A surface Al atom (bonded to 9 Al, and to C of the adsorbate; level with the adsorbate-free surface's top heavy atom) beside the adsorbed product of the step CCTBA → CO* + C11H10Co2O5* (CCTBA dissociates at its Co-C bond) on bare (111)-oriented aluminum surface (θ = 0.91 nm⁻²) was studied in r²SCAN+rVV10 (remark: the product may have lower forms), where its shortest Al–Al bond equals 2.81 Å, its longest Al–Al bond equals 2.89 Å and its Al–C bond length to the adsorbate equals 2.01 Å.